Calculated properties

monoclinic ZrTi2NiSi4 (#6)
functional: revPBE
remark: doubtful: the average over energy may be far from the value at the Fermi level itself, and can even change the other way
density of electronic states g(E) within roughly 0.2 eV on either side of the Fermi level: 0.571 states/eV per atom

tetragonal FeBr2 (#136)
functional: DFT-PBE
remark: not the ground state; doubtful
density of electronic states g(E) within roughly 0.2 eV on either side of the Fermi level: 1.419 states/eV per atom

tetragonal La2IrCuSb4 (#115)
functional: PBE+SOC
density of electronic states g(E) within roughly 0.2 eV on either side of the Fermi level: 0.667 states/eV per atom

HfWN2 (P-3m1), +1% biaxial strain in the (10-10) plane
functional: DFT-PBEsol
density of electronic states g(E) within roughly 0.2 eV on either side of the Fermi level: 0.210 states/eV per atom
average v_F: 4.233 10⁵ m/s
strain energy per atom: 4.252 meV atom⁻¹
average in-plane normal stress (+ tensile, − compressive): 6.528 GPa

trigonal CoI2 (#164), at 1 GPa
functional: DFT (LDA)
density of electronic states g(E) within roughly 0.2 eV on either side of the Fermi level: 0.761 states/eV per atom
average v_F: 2.972 10⁵ m/s
spin polarization around the Fermi energy: 66.30 %
maximum atom-resolved spin moment: 0.786 Bohr magnetons

TiTaAlC (P-3m1)
functional: DFT-PBE
density of electronic states g(E) within roughly 0.2 eV on either side of the Fermi level: 0.274 states/eV per atom

cubic Mn (#229)
functional: DFT-r2SCAN
remark: not the ground state
density of electronic states g(E) within roughly 0.2 eV on either side of the Fermi level: 1.900 states/eV per atom
average v_F: 2.428 10⁵ m/s
spin polarization around the Fermi energy: 77.19 %
single-crystal elastic constant C11: 112.7 GPa
single-crystal elastic constant C12: 342.6 GPa
single-crystal elastic constant C44: 151.7 GPa

rhombohedral HfZrWMo3 (#160), +3% equibiaxial strain in (0001)
functional: PW91
density of electronic states g(E) within roughly 0.2 eV on either side of the Fermi level: 0.530 states/eV per atom

orthorhombic WTiC2 (#25)
functional: DFT-r2SCAN
density of electronic states g(E) within roughly 0.2 eV on either side of the Fermi level: 0.737 states/eV per atom
average v_F: 2.815 10⁵ m/s

PdAu2Sn (P3m1), at 8 GPa
functional: DFT-PBEsol
density of electronic states g(E) within roughly 0.2 eV on either side of the Fermi level: 0.310 states/eV per atom

rhombohedral CoAl (#166)
functional: DFT (LDA)
density of electronic states g(E) within roughly 0.2 eV on either side of the Fermi level: 0.918 states/eV per atom
average v_F: 2.563 10⁵ m/s
spin polarization around the Fermi energy: -39.33 %
maximum atom-resolved spin moment: 1.249 Bohr magnetons

hexagonal WN (#186)
functional: LDA (VWN)
density of electronic states g(E) within roughly 0.2 eV on either side of the Fermi level: 0.693 states/eV per atom
average v_F: 3.909 10⁵ m/s